Relaxed structures from a DFT study of Si on C's site near the interface of nitrided SiO2 on 4H-SiC(11-20)

They can include metastable forms and reference structures, such as a clean host or a free molecule. Learned potentials proposed many of the starting structures, and made any amorphous part.

A periodic cell (C67H4N12O60Si108, charge +4), relaxed in r2SCAN:
251
Lattice="10.6618 0 0 0 10.0772 0 0.2082 1.0451 27.3764" pbc="T T T"
Si 2.632 0.133 0.503
C 2.728 2.082 0.471
Si 0.926 2.877 0.577
Si 9.859 5.387 0.629
C 6.363 9.696 0.638
Si 8.079 0.429 0.704
Si 6.303 2.854 0.748
N 0.771 4.653 0.746
Si 0.887 7.878 0.708
Si 6.218 7.884 0.782
N 0.997 9.63 0.803
N 7.89 2.18 0.883
N 6.239 4.652 0.876
N 4.631 7.078 0.907
N 9.968 7.143 0.859
Si 3.706 4.661 2.018
Si 0.1 0.265 2.145
C 0.066 2.154 2.108
Si 3.621 2.468 2.106
C 8.937 4.694 2.135
Si 1.62 5.383 2.076
C 3.64 9.673 2.09
C 8.988 9.727 2.15
Si 5.433 0.231 2.181
C 5.43 2.096 2.207
Si 8.935 2.803 2.167
Si 7.197 5.321 2.228
C 1.823 7.229 2.181
C 7.225 7.205 2.16
Si 3.621 7.765 2.207
Si 9.004 7.83 2.173
Si 2.738 0.217 3.703
Si 8.111 0.279 3.728
C 2.724 2.123 3.708
C 8.101 2.176 3.741
Si 0.948 2.776 3.688
C 0.964 4.675 3.71
Si 9.833 5.314 3.725
C 9.843 7.211 3.742
Si 0.957 7.839 3.746
C 0.957 9.72 3.723
C 6.33 9.718 3.723
Si 6.312 2.773 3.754
C 6.374 4.68 3.78
C 4.556 7.263 3.777
Si 6.335 7.852 3.757
Si 4.661 5.402 3.887
Si 0.09 0.275 5.273
Si 5.423 0.269 5.266
C 0.091 2.168 5.256
C 5.415 2.163 5.273
Si 3.638 2.778 5.254
Si 8.976 2.788 5.286
C 3.639 4.674 5.285
C 8.996 4.675 5.284
Si 1.859 5.317 5.258
Si 7.233 5.308 5.314
C 1.866 7.21 5.267
C 7.207 7.201 5.28
Si 3.641 7.847 5.303
Si 8.979 7.835 5.288
C 3.641 9.724 5.261
C 8.976 9.72 5.272
Si 2.748 0.277 6.81
Si 8.085 0.273 6.813
C 2.751 2.169 6.804
C 8.081 2.166 6.821
Si 0.97 2.792 6.807
Si 6.3 2.789 6.82
C 0.985 4.68 6.807
C 6.309 4.678 6.826
Si 4.526 5.309 6.843
Si 9.87 5.312 6.824
C 4.528 7.202 6.83
C 9.864 7.204 6.819
Si 0.978 7.831 6.819
Si 6.308 7.831 6.818
C 0.974 9.718 6.818
C 6.304 9.716 6.804
C 0.083 2.164 8.35
C 5.409 2.165 8.347
C 7.195 7.202 8.349
Si 5.415 10.35 8.345
Si 3.627 2.788 8.363
Si 8.959 2.788 8.369
C 3.637 4.675 8.365
C 8.973 4.675 8.359
Si 1.854 5.309 8.359
Si 7.189 5.311 8.368
C 1.864 7.201 8.351
Si 3.641 7.832 8.373
Si 8.975 7.83 8.36
C 3.633 9.719 8.356
C 8.969 9.715 8.353
Si 0.086 10.348 8.367
C 2.736 2.162 9.907
C 8.069 2.163 9.908
Si 0.947 2.784 9.908
Si 6.281 2.791 9.895
C 0.966 4.671 9.895
C 6.301 4.678 9.9
Si 4.515 5.311 9.91
Si 9.839 5.302 9.91
C 4.53 7.204 9.911
C 9.86 7.196 9.891
Si 0.98 7.826 9.902
Si 6.313 7.831 9.894
C 0.966 9.713 9.922
C 6.299 9.716 9.877
Si 2.748 10.345 9.91
Si 8.081 10.348 9.901
C 5.4 2.174 11.42
C 10.726 2.157 11.443
C 3.639 4.681 11.439
Si 1.842 5.295 11.445
C 1.867 7.196 11.42
C 7.198 7.203 11.421
Si 8.988 7.828 11.442
C 8.962 9.715 11.437
Si 5.421 10.351 11.419
Si 3.601 2.791 11.468
Si 8.93 2.771 11.475
C 8.95 4.665 11.453
Si 7.162 5.31 11.454
Si 3.655 7.827 11.469
C 3.625 9.72 11.461
Si 10.742 10.339 11.487
C 6.309 9.715 12.948
C 8.036 2.15 13.044
C 2.683 2.17 13.036
Si 0.899 2.746 13.032
Si 6.259 2.795 12.995
C 0.951 4.65 12.987
C 6.282 4.684 13.02
Si 4.492 5.316 13.018
Si 9.848 5.304 12.984
C 4.568 7.196 13.027
C 9.905 7.192 12.964
Si 1.014 7.82 12.999
Si 6.338 7.824 12.997
Si 8.083 10.326 13.023
Si 2.724 10.364 13.021
C 0.96 9.703 13.082
N 2.034 7.129 14.241
N 10.584 2.025 14.33
N 5.233 2.159 14.256
N 3.497 4.645 14.312
N 7.343 7.155 14.28
N 9.031 9.594 14.336
Si 1.892 5.396 14.443
Si 5.364 10.474 14.391
Si 3.653 2.892 14.496
Si 7.247 5.392 14.496
Si 3.606 7.845 14.516
Si 8.948 7.835 14.479
C 3.661 9.711 14.492
Si 9 2.788 14.565
C 9.01 4.688 14.559
Si 10.62 10.354 14.597
H 3.171 10.065 15.41
O 6.364 10.093 15.578
O 0.924 5.176 15.743
H 8.409 2.272 15.816
O 6.449 4.931 15.81
O 9.663 7.125 15.765
O 4.187 7.315 15.92
O 3.128 2.522 15.99
Si 9.985 5.511 15.955
O 0.436 9.884 16.085
O 4.144 4.663 17.115
Si 5.726 5.03 17.25
Si 6.385 9.989 17.174
Si 3.315 3.309 17.429
O 9.509 5.04 17.416
Si 4.63 7.577 17.463
O 5.111 9.111 17.621
O 7.754 9.276 17.572
Si 0.507 9.931 17.738
O 6.41 1.395 17.754
O 5.837 6.548 17.775
O 0.378 1.403 18.132
O 1.868 3.555 18.067
O 6.395 3.969 18.253
O 1.923 9.362 18.253
O 4.204 2.473 18.497
O 3.415 7.291 18.481
O 10.049 9.092 18.565
Si 5.812 2.532 18.711
Si 0.92 2.634 19.009
Si 9.831 4.978 19.007
Si 8.493 9.213 19.005
O 0.385 6.006 19.329
Si 2.698 8.452 19.349
O 10.283 3.491 19.436
O 7.843 7.955 19.784
O 8.572 5.426 19.931
O 8.212 10.517 19.93
O 3.877 9.302 20.052
O 6.264 2.268 20.222
O 1.804 2.153 20.27
O 1.747 7.853 20.519
Si 0.606 6.745 20.756
Si 8.384 6.81 20.771
Si 7.151 1.123 20.944
O 9.843 7.359 21.252
Si 4.493 9.757 21.459
O 6.084 10.077 21.459
Si 2.317 1.83 21.745
O 3.694 1.011 21.874
O 0.952 5.653 21.918
O 7.413 6.566 22.047
O 7.998 1.85 22.124
O 1.112 0.998 22.467
O 4.203 8.549 22.516
O 2.62 3.16 22.637
O 9.618 3.998 22.684
O 6.939 4.127 22.935
Si 8.251 3.162 23.028
Si 10.758 5.073 23.159
Si 6.753 5.7 23.247
O 5.216 6.229 23.518
Si 4.838 7.8 23.766
O 10.04 6.263 23.981
Si 0.986 10.823 24.049
O 6.287 8.466 24.055
Si 2.261 3.379 24.189
O 1.118 4.499 24.27
O 10.1 10.621 24.449
O 1.896 9.557 24.468
O 8.442 2.632 24.565
O 7.52 5.912 24.696
O 1.641 2.021 24.834
O 3.543 3.842 25.086
Si 8.968 6.515 25.118
O 3.96 8.1 25.135
Si 8.851 1.216 25.202
O 8.761 8.123 25.195
Si 7.312 8.772 25.204
O 7.508 10.352 25.244
Si 2.809 9.117 25.706
Si 4.057 4.021 26.582
O 9.356 6.013 26.611
O 3.409 10.406 26.572
H 0.407 3.563 26.73
O 6.58 8.038 26.652
O 9.222 1.318 26.773
O 5.619 3.553 26.788
O 1.841 8.351 26.761
O 4.209 5.731 26.883
H 6.008 11.092 27.141
Si 5.393 6.762 27.371

A periodic cell (C67H4N12O60Si108, charge +2), relaxed in r2SCAN:
251
Lattice="10.6618 0 0 0 10.0772 0 0.2082 1.0451 27.3764" pbc="T T T"
Si 4.86 5.487 0.364
Si 0.973 3.05 0.647
Si 9.744 5.439 0.638
Si 2.656 9.847 0.611
Si 8.086 0.449 0.699
C 2.89 2.873 0.693
Si 0.835 7.805 0.716
Si 6.29 7.9 0.694
C 6.378 9.742 0.672
Si 6.341 2.893 0.752
N 6.335 4.655 0.833
N 0.65 4.757 0.786
N 4.693 7.169 0.813
N 0.998 9.59 0.825
N 7.913 2.192 0.897
N 9.905 7.182 0.87
Si 3.46 4.566 1.793
C 0.09 2.172 2.107
C 3.663 9.668 2.136
Si 5.483 0.233 2.195
Si 0.094 0.278 2.175
C 5.458 2.112 2.242
Si 8.934 2.812 2.187
C 8.896 4.699 2.165
Si 7.162 5.314 2.222
Si 1.496 5.385 2.18
C 1.816 7.221 2.187
C 7.204 7.204 2.166
Si 3.659 7.683 2.17
Si 8.966 7.842 2.207
C 8.989 9.74 2.155
Si 3.679 2.352 2.275
Si 8.098 0.261 3.75
Si 0.915 2.768 3.729
C 4.509 7.143 3.736
Si 6.311 7.791 3.745
C 0.935 9.705 3.738
C 6.306 9.679 3.738
Si 2.705 0.18 3.773
C 2.696 2.076 3.767
C 8.1 2.158 3.758
Si 6.319 2.756 3.797
C 6.306 4.649 3.77
C 0.867 4.661 3.772
Si 4.557 5.234 3.847
Si 9.768 5.301 3.77
C 9.822 7.203 3.754
Si 0.936 7.823 3.769
Si 5.41 0.231 5.292
Si 0.062 0.253 5.308
C 0.065 2.144 5.277
C 5.397 2.128 5.291
Si 3.618 2.737 5.317
Si 8.951 2.768 5.318
C 3.588 4.624 5.296
C 8.925 4.655 5.304
Si 1.807 5.282 5.295
Si 7.168 5.283 5.331
C 1.834 7.176 5.276
C 7.171 7.174 5.281
Si 3.612 7.774 5.304
Si 8.948 7.809 5.309
C 3.631 9.661 5.269
C 8.953 9.695 5.285
C 2.725 2.124 6.83
C 8.056 2.137 6.837
Si 0.949 2.76 6.838
C 0.944 4.648 6.827
C 6.267 4.644 6.837
Si 9.831 5.284 6.847
C 4.503 7.163 6.824
C 9.836 7.177 6.827
Si 0.949 7.798 6.839
Si 6.281 7.797 6.834
C 0.953 9.686 6.827
C 6.283 9.683 6.818
Si 2.728 10.307 6.842
Si 8.061 10.322 6.841
Si 6.28 2.756 6.851
Si 4.495 5.271 6.859
C 5.386 2.133 8.363
C 10.721 2.133 8.362
Si 3.611 2.754 8.391
Si 8.944 2.759 8.391
C 3.605 4.643 8.371
C 8.941 4.647 8.369
Si 1.831 5.278 8.38
Si 7.167 5.281 8.384
C 1.841 7.172 8.354
C 7.173 7.173 8.351
Si 3.616 7.795 8.382
Si 8.949 7.798 8.377
C 3.617 9.683 8.364
C 8.95 9.687 8.364
Si 0.063 10.318 8.39
Si 5.393 10.317 8.37
C 2.717 2.132 9.92
C 8.049 2.135 9.917
Si 0.938 2.753 9.921
Si 6.273 2.762 9.911
C 0.941 4.642 9.902
C 6.276 4.65 9.905
Si 4.503 5.279 9.917
Si 9.827 5.275 9.921
C 4.514 7.175 9.906
C 9.843 7.17 9.895
Si 0.958 7.794 9.907
Si 6.29 7.8 9.902
C 0.952 9.683 9.925
C 6.284 9.687 9.885
Si 2.727 10.314 9.928
Si 8.061 10.318 9.918
C 5.387 2.146 11.429
C 10.71 2.128 11.446
C 3.623 4.655 11.441
Si 1.838 5.267 11.444
C 1.854 7.173 11.418
C 7.183 7.181 11.421
Si 8.969 7.8 11.441
C 8.946 9.691 11.447
Si 5.404 10.323 11.428
Si 8.926 2.746 11.48
Si 3.599 2.764 11.474
C 8.929 4.64 11.454
Si 7.156 5.286 11.454
Si 3.635 7.798 11.464
C 3.617 9.694 11.46
Si 10.723 10.308 11.49
C 2.672 2.145 13.044
C 8.025 2.126 13.048
Si 0.897 2.723 13.023
Si 6.258 2.772 12.993
C 0.937 4.625 12.981
C 6.272 4.661 13.021
Si 4.488 5.291 13.011
Si 9.85 5.284 12.972
C 4.558 7.173 13.02
C 9.893 7.171 12.963
Si 1 7.789 12.984
Si 6.323 7.798 12.988
C 6.298 9.692 12.956
Si 2.71 10.337 13.018
Si 8.073 10.299 13.025
C 0.956 9.677 13.079
N 2.021 7.106 14.241
N 10.58 2.005 14.327
N 5.228 2.142 14.259
N 3.497 4.626 14.315
N 7.329 7.137 14.28
Si 1.889 5.372 14.422
Si 8.94 7.818 14.45
N 9.016 9.579 14.35
Si 5.351 10.457 14.381
Si 3.649 2.874 14.481
Si 7.249 5.377 14.476
Si 3.595 7.822 14.494
C 3.654 9.687 14.489
Si 8.998 2.767 14.552
C 9.005 4.669 14.551
Si 10.604 10.33 14.57
H 3.146 10.043 15.396
O 6.36 10.115 15.579
O 0.924 5.153 15.733
H 8.416 2.268 15.816
O 6.468 4.91 15.807
O 9.652 7.111 15.753
Si 9.986 5.5 15.926
O 4.191 7.314 15.913
O 3.149 2.518 16.001
O 0.454 9.89 16.073
O 4.168 4.679 17.125
Si 5.752 5.038 17.235
Si 6.411 10.011 17.162
Si 3.342 3.323 17.418
O 9.542 5.048 17.413
Si 4.661 7.583 17.436
O 5.161 9.107 17.627
O 7.803 9.342 17.562
Si 0.551 9.958 17.706
O 6.419 1.405 17.777
O 5.868 6.556 17.76
O 0.422 1.429 18.123
O 1.901 3.588 18.07
O 1.971 9.4 18.234
O 6.418 3.99 18.259
O 4.223 2.501 18.512
O 3.458 7.315 18.48
O 10.102 9.132 18.565
Si 5.832 2.557 18.715
Si 0.956 2.66 18.998
Si 9.879 5.002 18.991
Si 8.547 9.275 18.986
O 0.443 6.019 19.328
Si 2.751 8.493 19.327
O 10.322 3.515 19.442
O 7.906 8.01 19.759
O 8.623 5.469 19.913
O 8.277 10.573 19.932
O 3.928 9.348 20.032
O 6.305 2.311 20.228
O 1.844 2.184 20.263
O 1.798 7.897 20.499
Si 0.67 6.777 20.742
Si 8.444 6.861 20.738
Si 7.212 1.179 20.943
O 9.905 7.387 21.236
Si 4.56 9.791 21.437
O 6.151 10.121 21.447
Si 2.374 1.848 21.726
O 3.761 1.05 21.85
O 1.043 5.711 21.922
O 7.455 6.647 21.996
O 8.057 1.923 22.121
O 1.175 0.995 22.434
O 4.264 8.59 22.487
O 2.666 3.164 22.643
O 9.686 4.083 22.634
O 6.991 4.205 22.861
Si 8.312 3.263 22.993
Si 0.175 5.127 23.156
Si 6.802 5.779 23.196
O 5.263 6.287 23.441
Si 4.886 7.845 23.757
O 10.155 6.308 24.003
Si 0.981 10.848 24.01
O 6.291 8.543 24.099
Si 2.3 3.364 24.196
O 1.185 4.509 24.262
O 10.092 10.744 24.38
O 1.806 9.546 24.477
O 8.526 2.806 24.554
O 7.6 5.979 24.608
O 1.66 2.01 24.818
O 8.84 8.252 24.943
Si 9.004 6.646 25.046
O 3.899 8.119 25.045
O 3.564 3.711 25.147
O 7.534 10.529 25.052
Si 8.868 1.356 25.155
Si 7.403 8.936 25.159
Si 2.757 9.06 25.657
O 4.555 5.837 26.354
Si 4.203 4.234 26.505
O 9.322 6.16 26.568
O 6.964 8.384 26.631
O 3.399 10.343 26.573
O 9.212 1.354 26.745
H 0.683 3.563 26.745
O 5.646 3.514 26.826
O 1.809 8.328 26.758
H 6.035 1.059 27.166

A periodic cell (C67H4N12O60Si108, charge +2), relaxed in HSE06:
251
Lattice="10.6618 0 0 0 10.0772 0 0.2082 1.0451 27.3764" pbc="T T T"
Si 5.251 5.745 0.13
C 2.699 2.039 0.536
Si 2.622 0.104 0.563
Si 0.903 2.861 0.628
Si 8.079 0.442 0.744
Si 9.851 5.375 0.657
Si 0.883 7.857 0.747
C 6.368 9.721 0.664
Si 6.304 2.868 0.791
N 0.751 4.633 0.767
Si 6.24 7.921 0.824
N 0.987 9.609 0.834
N 7.882 2.183 0.914
N 6.342 4.654 0.86
N 4.664 7.131 0.931
N 9.965 7.129 0.882
Si 3.639 4.632 1.883
C 0.049 2.137 2.139
Si 1.589 5.351 2.126
C 3.635 9.662 2.12
Si 0.095 0.248 2.184
Si 5.425 0.233 2.215
C 5.412 2.096 2.227
Si 3.595 2.461 2.173
Si 8.927 2.796 2.208
C 8.947 4.685 2.163
C 1.823 7.207 2.2
C 7.234 7.202 2.182
Si 3.621 7.758 2.243
Si 9.009 7.819 2.207
C 8.984 9.717 2.17
Si 7.223 5.315 2.255
Si 2.725 0.199 3.742
C 2.7 2.091 3.739
Si 0.933 2.76 3.723
C 0.934 4.657 3.736
C 0.947 9.701 3.744
C 6.321 9.704 3.738
Si 8.101 0.266 3.757
C 8.087 2.163 3.759
Si 6.301 2.763 3.776
C 6.357 4.668 3.77
Si 9.827 5.298 3.762
Si 4.64 5.372 3.82
C 4.552 7.235 3.78
C 9.842 7.196 3.76
Si 0.953 7.822 3.769
Si 6.329 7.836 3.781
C 3.631 4.656 5.238
Si 0.079 0.259 5.299
Si 5.412 0.253 5.289
C 0.072 2.15 5.269
C 5.4 2.147 5.279
Si 3.625 2.761 5.27
Si 8.963 2.773 5.309
C 8.971 4.661 5.293
Si 1.851 5.298 5.268
Si 7.215 5.293 5.324
C 1.862 7.19 5.273
C 7.2 7.185 5.287
Si 3.636 7.82 5.318
Si 8.972 7.818 5.308
C 3.635 9.697 5.271
C 8.966 9.703 5.284
C 8.065 2.148 6.825
C 2.739 2.152 6.805
Si 0.963 2.774 6.819
Si 6.291 2.771 6.832
C 0.975 4.662 6.803
C 6.293 4.659 6.819
Si 4.519 5.289 6.827
Si 9.863 5.294 6.834
C 4.524 7.182 6.826
C 9.86 7.187 6.821
Si 0.971 7.812 6.828
Si 6.298 7.812 6.831
C 0.968 9.7 6.822
C 6.296 9.699 6.809
Si 2.739 10.335 6.826
Si 8.073 10.333 6.832
C 0.07 2.146 8.344
C 5.396 2.147 8.344
C 3.625 4.657 8.343
C 1.859 7.184 8.344
C 7.191 7.185 8.343
Si 3.622 2.769 8.364
Si 8.956 2.769 8.373
C 8.96 4.658 8.351
Si 1.852 5.29 8.357
Si 7.186 5.293 8.367
Si 3.631 7.81 8.373
Si 8.966 7.809 8.364
C 3.627 9.7 8.351
C 8.963 9.698 8.354
Si 0.076 10.33 8.376
Si 5.403 10.332 8.356
C 2.727 2.144 9.895
C 8.058 2.144 9.897
Si 0.949 2.763 9.898
Si 6.283 2.772 9.888
C 0.956 4.652 9.879
C 6.289 4.66 9.885
Si 4.517 5.291 9.891
Si 9.842 5.284 9.901
C 4.528 7.187 9.895
C 9.857 7.179 9.88
Si 0.972 7.805 9.889
Si 6.303 7.81 9.886
C 0.963 9.694 9.913
C 6.295 9.697 9.871
Si 2.738 10.326 9.908
Si 8.071 10.329 9.9
C 10.715 2.136 11.421
C 5.393 2.154 11.405
Si 3.606 2.772 11.446
C 8.937 4.647 11.431
C 3.632 4.664 11.414
Si 1.848 5.276 11.419
Si 7.165 5.293 11.433
C 1.866 7.182 11.399
C 7.193 7.189 11.403
Si 3.645 7.806 11.448
Si 8.979 7.807 11.42
C 3.626 9.702 11.441
C 8.954 9.699 11.429
Si 5.412 10.331 11.408
Si 8.933 2.753 11.456
Si 10.73 10.316 11.473
Si 9.855 5.291 12.944
C 9.902 7.176 12.938
C 6.306 9.698 12.938
C 2.675 2.15 13.013
C 8.029 2.132 13.022
Si 0.9 2.726 12.993
Si 6.261 2.775 12.967
C 0.94 4.63 12.954
C 6.276 4.666 12.999
Si 4.492 5.296 12.983
C 4.566 7.178 13.006
Si 1.007 7.795 12.958
Si 6.332 7.803 12.965
Si 2.714 10.343 12.991
Si 8.082 10.305 13
C 0.96 9.684 13.066
N 5.228 2.143 14.231
N 2.024 7.107 14.211
N 10.582 2.009 14.297
N 3.497 4.629 14.283
N 7.338 7.139 14.252
N 9.019 9.582 14.328
Si 3.649 2.878 14.445
Si 1.889 5.376 14.389
Si 7.252 5.384 14.45
Si 8.947 7.821 14.418
Si 5.348 10.459 14.354
Si 9.003 2.774 14.517
C 9.008 4.674 14.523
Si 3.592 7.826 14.472
C 3.653 9.691 14.461
Si 10.602 10.339 14.556
H 3.147 10.052 15.366
O 6.321 10.096 15.578
O 0.923 5.162 15.702
O 9.654 7.115 15.723
H 8.426 2.276 15.783
O 6.471 4.929 15.788
Si 9.987 5.508 15.891
O 4.146 7.324 15.912
O 3.135 2.525 15.962
O 0.418 9.929 16.086
O 4.154 4.666 17.096
Si 5.734 5.034 17.203
Si 6.355 9.985 17.157
Si 3.323 3.314 17.381
O 9.532 5.062 17.38
Si 4.617 7.57 17.434
O 5.096 9.1 17.635
O 7.72 9.279 17.583
O 5.83 6.547 17.745
Si 0.51 9.936 17.719
O 6.401 1.381 17.768
O 1.892 3.566 18.061
O 0.465 1.385 18.213
O 6.392 3.974 18.225
O 1.897 9.299 18.244
O 4.2 2.483 18.468
O 3.44 7.276 18.503
O 10.029 9.134 18.556
Si 5.804 2.544 18.68
Si 0.957 2.669 19.024
Si 9.84 4.989 18.957
Si 8.479 9.24 18.993
O 0.396 6.001 19.325
Si 2.693 8.427 19.344
O 10.291 3.505 19.401
O 7.859 7.983 19.801
O 8.585 5.445 19.89
O 8.199 10.537 19.934
O 3.835 9.308 20.074
O 6.248 2.296 20.202
O 1.817 2.3 20.348
O 1.759 7.821 20.53
Si 8.395 6.812 20.747
Si 0.61 6.724 20.751
Si 7.128 1.152 20.922
O 9.852 7.337 21.253
O 6.064 10.105 21.439
Si 4.476 9.782 21.456
Si 2.355 1.918 21.795
O 3.698 1.046 21.87
O 0.941 5.631 21.921
O 7.42 6.556 22.022
O 7.961 1.878 22.115
O 1.147 1.105 22.531
O 4.212 8.596 22.546
O 2.733 3.203 22.733
O 9.575 4.021 22.697
Si 8.216 3.174 23.034
O 6.91 4.145 22.954
Si 10.731 5.078 23.16
Si 6.758 5.727 23.241
O 5.227 6.27 23.513
Si 4.836 7.833 23.79
O 10.049 6.279 23.991
O 6.276 8.495 24.11
Si 1.026 10.889 24.104
Si 2.286 3.438 24.258
O 1.075 4.478 24.266
O 1.907 9.599 24.5
O 10.138 10.698 24.493
O 8.412 2.633 24.563
O 7.535 5.939 24.679
O 1.718 2.06 24.9
Si 8.978 6.531 25.131
O 3.932 8.09 25.147
Si 8.856 1.243 25.233
O 3.486 4.013 25.213
O 8.767 8.135 25.196
Si 7.318 8.781 25.251
O 7.533 10.357 25.265
Si 2.799 9.121 25.743
O 9.364 6.027 26.616
O 3.403 10.394 26.614
Si 4.009 3.999 26.72
O 6.613 8.06 26.694
O 9.21 1.358 26.798
H 0.413 3.546 26.764
O 5.591 3.611 26.823
O 1.819 8.351 26.773
H 6.01 11.106 27.167
O 4.146 5.726 27.304
